Within r2SCAN+U+rVV10 shifted to the HSE06 gap, Mn₂NiO₆ (P3̄1m, trigonal) is found to have a threshold energy for direct absorption of 1 per micrometer of 2.88 eV, a calculated energy difference ΔE (absorption onset minus band gap) of 0.20 eV, a threshold energy for direct absorption of 10 per micrometer of 3.06 eV, an optical absorption coefficient for vertical transitions at a wavelength of 589 nm of 0.00 per μm and a maximum theoretical PV efficiency for a 0.5-micrometer-thick absorber (direct absorption only) of 5.5 %.